ordered FeSe1.5S0.5 (Pmn21) by r2SCAN+rVV10 => B_0 136 GPa
titanium niobium boride (TiNbB4) (P6/mmm), spin-orbit: if heavy by linear response in r2SCAN => electron-phonon mass enhancement parameter λ at the r2SCAN level, after any spin-orbit coupling correction 0.31
SnGe3O8 (Cmmm), temperature: 300 by Boltzmann equation in r2SCAN => average lattice thermal conductivity at 300 K from the Boltzmann transport equation with r2SCAN 28.13 W/mK, smallest principal value of the lattice thermal conductivity tensor at 300 K calculated with the r²SCAN functional 23.4 W/mK, ratio of κ_L in the most conductive direction to that in the least conductive at 300 K (Boltzmann transport, r²SCAN) 1.50, mean ratio of phonon line width to phonon frequency at 300 K (DFT-BTE, r2SCAN) 0.97 %, relative coherence contribution to the lattice thermal conductivity at 300 K (BTE, r2SCAN) 1.52 %
magnesium vanadium oxide (MgV2O6) (C2/c) by r2SCAN+U => calculated smallest valence-to-conduction band separation at the same k-point 3.41 eV
strontium oxide (Sr9O7) (P-3m1) by DFT (PBEsol) => intrinsic (phonon-limited) resistivity along the easy transport direction at 300 K 41.49 μΩ·cm, electrical resistivity anisotropy ratio (max/min) 140.93, electron-phonon resistivity at 77 K in the Ziman approximation 9.06 μΩ·cm, phonon-limited TCR at 300 K 0.375 % per K, Drude scattering time τ at 300 K 26.5 fs, ħω_p (PBEsol) 1.73 eV
Ga-Sn compound GaSn9 (I-4) by r2SCAN meta-GGA => calculated energy gap 0.00 eV
Mg-Tl-Ga compound Mg5Tl2Ga (I4/mcm), (112) slab by r2SCAN meta-GGA => surface energy per unit area 0.61 J/m^2
sodium zinc tin germanide (Na2ZnSn4Ge) (Cc), temperature: 300 by HSE06 hybrid DFT => largest eigenvalue of the κ_l tensor at 300 K (HSE06 + BTE) 0.92 W/mK, HSE06-BTE average κ_lat at 300 K with no isotope scattering 0.89 W/mK, HSE06 four-phonon scattering fraction for heat-carrying modes at 300 K 16 %, mean free path above which phonons carry half of the heat at 300 K (Boltzmann transport, HSE06) 29.3 nm, aa component of the lattice thermal conductivity tensor at 300 K (phonon Boltzmann equation, DFT-HSE06) 0.92 W/mK, lattice thermal conductivity κ_b at 300 K from HSE06 BTE calculations 0.92 W/mK